Simulation summary

When orthorhombic lanthanum orthoborate is calculated with an optimally tuned hybrid (PBE-based), the optimally tuned short-range exact-exchange fraction is 31.3 % and the position variance ⟨r²⟩ − ⟨r⟩² of the tuning Wannier function is 1.16 Å².

We ran PBEsol on W3Cr5 in Amm2 and found that its cell volume per atom is 13.0 Å³/atom.

When chalcopyrite lithium gallium ditelluride is calculated with r2SCAN, the formation energy per atom is -0.74 eV atom⁻¹.

When NiAuBi₂ in P-3m1 is calculated with r²SCAN+rVV10, the formation energy per atom is -0.01 eV atom⁻¹.

When CoPtBe₂ in Fm-3m is calculated with r2SCAN, the D_calc is 11.24 g/cm³, the formation energy ΔE_cp relative to the most competing phases is -50 meV per atom, the E_coh is 5.06 eV atom⁻¹ and the electronic DOS g(E_F) is 0.22 per eV per atom.

We ran HSE06 on Gd₂HfS₅ in Pnma and found that its computed E_g^dir is 1.96 eV.

When Cs4SrBr6 in R-3c is calculated with r²SCAN+rVV10, the cell volume per atom is 42.3 Å³/atom.

We ran r2SCAN on Co4Ir3 in R-3m and found that its formation energy per atom is 0.05 eV atom⁻¹.